Computed values

formula, theory, remark, result
Pt(001) bonded to Li₂O(111), r2SCAN+rVV10 with HSE06 band edges, -, n-type Schottky barrier height 4.63 eV
HfTi on amorphous HfSiO4, r2SCAN meta-GGA, a learned potential made the glass, work function of the separated electrode 3.45 eV; work per unit area to separate the interface without relaxation 3.36 J/m^2